Simulation summary

Within ωB97M-V//ωB97X-D3(BJ), the gas-phase ion-pair formation e⁻ + GeOBr → GeO⁺ + Br⁻ + e⁻ (remark: not checked against measurements) is found to have a minimum energy thermochemically required for the reaction at 0 K of 8.24 eV.